Compound & Case & Method & Remark & Result \\
\hline
pristine (100) surface of TiN & tricarbonyl(cycloheptatriene)molybdenum adsorbed on a full inhibitor layer of trimethoxy(propyl)silane (bound by Si(nPr)(OMe)3 → SiC5H13O2* + CH3O*; 1.7 per nm²), less one molecule per cell,, 1.78 nm² surface unit cell, gas-phase pressure of 10 Pa & transition-state theory on r²SCAN+rVV10 & not checked against measurements; with estimated vibrations & log10 of the fractional coverage of physisorbed or chemisorbed intact molecules in equilibrium with the gas at 250 °C, not counting reactions 0.0 \\
amorphous SiO$_2$ with 4.1×10¹⁴ OH/cm² & reaction RuCpEt(CO)2 → Ru(C5H5)Et(CO)* + CO (RuCpEt(CO)2 = dicarbonyl(cyclopentadienyl)(ethyl)ruthenium) at a full inhibitor layer of bis(dimethylamino)dimethylsilane (bound by SiMe2(NMe2)2 + H* → SiC4H12N* + C2H7N; 2.1 per nm²), less one molecule per cell,, A = 1.45 nm² per cell & HSE06-D3(BJ)//r²SCAN+rVV10 & not checked against measurements; from a constrained structure, not a true saddle; one patch of a glass that a learned potential made; the reference layer relaxed to a lower form; the slab has a lower form & E$_{TS}$ relative to the separated reactants 1.82 eV; activation barrier relative to the adsorbed state 2.66 eV; TS energy on the inhibited surface relative to that on the uninhibited surface, each at its best site 0.52 eV \\
bare W(110) & reaction [C6H13F3NSi]* + Hf(NMe2)4 → NMe2* + [C6H13F3NSi]Hf(NMe2)3* (Hf(NMe2)4 = tetrakis(dimethylamido)hafnium) at a full inhibitor layer of (dimethylamino)dimethyl(3,3,3-trifluoropropyl)silane (bound by SiMe2(C2H4CF3)(NMe2) → SiC6H13NF3* + CH3*; 1.3 per nm²), 1.48 nm² cell & rev-vdW-DF2//r²SCAN+rVV10 & not checked against measurements; other bonds change too; the reference layer relaxed to a lower form & E(adsorbed products) − E(separated reactants) -0.28 eV \\
bare (111) face of copper & bis(ethylcyclopentadienyl)ruthenium adsorbed on a full inhibitor layer of butylphosphonic acid (bound by BuPO3H2 → PC4H10O3* + ½ H2; 5.4 per nm²), less one molecule per cell,, 1.48 nm² surface unit cell, gas-phase pressure of 10 Pa & transition-state theory on optB88-vdW//r²SCAN+rVV10 & not checked against measurements; the reference layer relaxed to a lower form; with estimated vibrations & log10 of the fractional coverage of physisorbed or chemisorbed intact molecules in equilibrium with the gas at 250 °C, not counting reactions -8.0 \\